clean Si(001)-2×1, strained by −1.5% in its plane, neutral As atom on Si's site, 2.29 nm² cell by r2SCAN+rVV10 (remark: a carrier lies partly on the slab's underside) → Hirshfeld charge of the As atom (in the top atomic layer) -0.04 e, Hirshfeld charge of the As atom (in the second atomic layer) 0.01 e, Hirshfeld charge of the As atom (in the third atomic layer (between the dimer rows)) 0.04 e, Hirshfeld charge of the As atom (in the third atomic layer (under a dimer row)) 0.03 e, Hirshfeld charge of the As atom (in the fourth atomic layer (between the dimer rows)) 0.04 e, Hirshfeld charge of the As atom (in the fourth atomic layer (under a dimer row)) 0.02 e